| crystal | symmetry | system | functional | remark | result |
|---|---|---|---|---|---|
| AlCu | C2/m | vacancy–fluorine complex (Va_Cu–F_i), vacancy on the 4i Cu site whose nearest neighbor is Al at 2.38 Å, cell with β = 125° | PBEsol | not checked against measurements; a lower pair with a displaced host atom isn't counted | defect formation energy relative to the lowest-energy F site at the Cu-rich limit where a native defect becomes spontaneous 0.00 eV; defect formation energy relative to the lowest-energy F site at the Al-rich limit where a native defect becomes spontaneous 0.00 eV; E_f − E_f,min for F sites at mid-range chemical potentials 0.00 eV |
| ZrSi2 | Cmcm | off-center F on the Si site, the 4c Si site whose nearest neighbor is Si at 2.60 Å | RPBE | not checked against measurements | defect formation energy relative to the lowest-energy F site at the Zr-rich limit where a native defect becomes spontaneous 0.02 eV; E_f − E_f,min for F sites at mid-range chemical potentials 0.02 eV |